Calculated properties

Within r2SCAN+D3(BJ), SrO (P4/nmm) is found to have an electron effective mass m* of 0.42 m_e. When SrO (Fm-3m) is measured, the electron mass is 0.77 m_e (polaron, Hall mobility). orthorhombic CaHfO3 (+1.5% biaxial strain in the (100) plane, other dimensions held) was studied in DFT-LDA, where its electron effective mass m* equals 0.78 m_e.